Calculated properties

| crystal | symmetry | case | functional | ballistic conductance per area (across the (111) plane) [×10¹⁵ S/m²] |
|---|---|---|---|---|
| orthorhombic TiNiGe | Pnma, orthorhombic | r²SCAN meta-GGA geometry, axes labelled c, a, b from longest to shortest | r2SCAN+SOC | 0.0697 |